Computed values

* beta-GaSe [P6₃/mmc], neutral Ga antisite on the Se site, selenium-rich, 32 atoms/cell: PBE+D3(BJ) defect formation energy 4.00 eV
* orthorhombic CrB (001) surface, 14.5 Å thin film: PBEsol work function 4.82 eV [measured: CrB (Cmcm): work function 3.02 eV (extrapolated to 0 K from linear high-temperature dependence)]